Calculated properties

We ran PET-OMat-S (machine-learned potential) on Ge$_\text{As}$ (site 4 of 4) in GaAl$_4$As$_4$Sb [Cm] (1 in 12) and found that its substitution energy is 1.38 eV.
When Te$_\text{P}$ in skutterudite LaOs$_4$P$_{12}$ (1 in 24) is calculated with MACE-MPA-0 (machine-learned potential), the substitution energy is 1.53 eV.
We ran r²SCAN on Pd$_\text{Sn}$ in anatase-type tin dioxide (1 in 10) (remark: doubtful: it includes the strain energy of another functional's geometry) and found that its substitution energy is 4.99 eV.
When Br$_\text{S}$ in MoSSe [R3m] (under -3% of biaxial strain in the (0001) plane (on the ordered crystal's own axes), 1 in 12) is calculated with PET-MAD-S 1.6+D3(BJ) (machine-learned potential), the substitution energy is 1.02 eV.